Calculated properties

[LDA] Zn2Ga2Te5 in No. 164: density of states within about 0.2 eV of the Fermi level = 0.416 states/eV per atom
[r²SCAN] KFeSe2 in No. 15: computed smallest direct gap = 1.096 eV